r2SCAN+rVV10 predicts that C15H16N2O2 in P-1 has a volume of 9 Å³ per atom.
r2SCAN meta-GGA predicts that VLi2TeO6 in Pnn2 has a volume of 10 Å³ per atom.